According to r2SCAN+rVV10, ScHgKS<sub>3</sub> (P2<sub>1</sub>/m) has a heat of formation of -1.36 eV/atom. According to DFT-r2SCAN, BiCuBaSb (I4/mmm) has a heat of formation of -0.61 eV/atom. According to DFT-r2SCAN, Cu<sub>3</sub>NaSe<sub>2</sub> (C2/m) has a heat of formation of -0.45 eV/atom. According to DFT-r2SCAN, MnAl2 (I4/mmm) (no spin) has a heat of formation of -0.06 eV/atom. At the r2SCAN+rVV10 level, CaSiH (Cmcm) shows a heat of formation of -0.50 eV/atom. According to DFT-r2SCAN, Mg2RhB6 (C2/m) has a heat of formation of -0.13 eV/atom. At the DFT-r2SCAN level, Al<sub>2</sub>TiSi (I4/mmm) shows a heat of formation of -0.33 eV/atom. At the r2SCAN+rVV10 level, MnBaSi (P4/nmm) shows a heat of formation of -0.43 eV/atom.